Calculated properties

In experiments on HfC (Fm-3m), the bulk modulus is 241 GPa (298 K). When rock-salt hafnium monocarbide is calculated with PBE, the bulk modulus B is 240 GPa. When SnGeSi2O8 [Cmmm] is calculated with MACE-MPA-0 (machine-learned potential), the bulk modulus B is 231 GPa. We ran CHGNet 0.3.0 (machine-learned potential) on BaSrHf2O6 [P4/mmm, no. 123] and found that its bulk modulus B is 157 GPa. When NbCo2 [Fd-3m] is calculated with r²SCAN+rVV10 (remark: doubtful: a missing or small moment may come from starting with too little spin, or none), the bulk modulus B is 262 GPa. When TaOSe [Cmmm, no. 65] is calculated with MACE-MPA-0 (machine-learned potential), the bulk modulus B is 134 GPa. When Ca3Ag3PBi2 [P-6, no. 174] is calculated with r²SCAN+D3(BJ), the bulk modulus B is 60 GPa. When Eu3CoO4 [Pm-3m] is calculated with PBE, the bulk modulus B is 108 GPa. When NbAl12 [Im-3, no. 204] is calculated with MACE-MPA-0 (machine-learned potential), the bulk modulus B is 87 GPa. We ran GFN1-xTB (tight binding) on PbSi4Ge5 [I-4m2, no. 119] and found that its bulk modulus B is 69 GPa. When PbGe7 [Amm2, no. 38] is calculated with rev-vdW-DF2, the bulk modulus B is 52 GPa. When NbWRh3Co3 [P-4m2, no. 115] is calculated with SevenNet-0 (machine-learned potential), the bulk modulus B is 212 GPa. When HgZnS2 [P63mc, no. 186] is calculated with PBEsol, the bulk modulus B is 67 GPa.